| crystal | symmetry | case | theory | remark | surface energy [J/m²] |
|---|---|---|---|---|---|
| KSc2O2N | P-3m1 | (01-13) surface | r2SCAN+rVV10 | - | 1.1 |
| monoclinic InGaO₃ | - | (100) surface plane | DFT-r2SCAN | - | 0.6 |
| trigonal Al₁₄As₃P₁₁ | No. 143 | (213̄0) surface plane | r2SCAN+rVV10 | - | 1.0 |
| orthorhombic W₃TeS₅ | No. 36 | (313) surface plane | r2SCAN+rVV10 | may be polar | 1.3 |
| orthorhombic CuAlBO₄ | No. 62 | (121) surface plane | r2SCAN+U | - | 1.2 |
| rhombohedral GdSi₆₂P | No. 160 | (022̄1) surface plane | DFT-r2SCAN | may be polar | 1.4 |
| orthorhombic La₂NiGa₂ | No. 63 | (010) surface plane, no spin | DFT-r2SCAN | - | 0.8 |
| orthorhombic YbNiSn | No. 62 | (100) surface plane, no spin | DFT-r2SCAN | - | 1.2 |
| triclinic Na₈GaAl₄HSi₆BO₂₆F | No. 1 | (001) surface plane | DFT-r2SCAN | may be polar | 1.3 |
| hexagonal SrNi₄B | No. 191 | (202̄1) surface plane, no spin | DFT-r2SCAN | - | 1.6 |
| trigonal Mg₂CdN₂ | No. 164 | (011̄1) surface plane | r2SCAN+rVV10 | - | 0.9 |
| monoclinic Rb₂PbS₃ | No. 12 | (101̄) surface plane | DFT-r2SCAN | - | 0.2 |
| rhombohedral Cu₂MnN₂ | No. 166 | (112̄0) surface plane | DFT-r2SCAN | - | 1.0 |
| hexagonal Ag₃Zn | No. 194 | (101̄0) surface plane | DFT-r2SCAN | - | 0.9 |
| tetragonal Zr₂TiSi | No. 86 | (111) surface plane | DFT-r2SCAN | - | 1.8 |
| tetragonal Pd₂AuHg | No. 123 | (101) surface plane | DFT-r2SCAN | - | 1.2 |
| cubic YPdCu₄ | No. 216 | (211) surface plane | DFT-r2SCAN | - | 1.6 |
| CsTlTi2O5 | Cm | (001) surface | DFT-r2SCAN | - | 0.2 |
| Zn2GeTe4 | P-3m1 | (10-10) surface | r2SCAN+rVV10 | perhaps lowered by a distortion | 0.2 |
| hexagonal ErMgNi | No. 189 | (101̄0) surface plane, no spin | DFT-r2SCAN | - | 1.3 |
| Li4Cu2AsP | Pmn21 | (110) surface | DFT-r2SCAN | - | 0.6 |
| Ti5Ta2Si2N10 | P-3m1 | (0001) surface | DFT-PBEsol | - | 0.0 |
| triclinic Ca₇Mn₈Si₁₇O₄₈ | No. 1 | (11̄0) surface plane | r2SCAN+U | may be polar | 0.9 |
| cubic LaRuGe₃ | No. 223 | (210) surface plane | DFT-r2SCAN | - | 1.1 |